Calculated properties

r²SCAN+U predicts that Mg$_{5}$Mn$_{3}$O$_{8}$ (space group R-3m) has a total magnetic moment per atom of 0.00 μ_B/atom.
r²SCAN+U gives LiFeP2O7 (space group P-1) a total magnetic moment per atom of 0.00 μ_B/atom.